First-principles data

- MgZn2S2Te (Imm2), (100) surface, 6.0 Å film: LDA EA 3.64 eV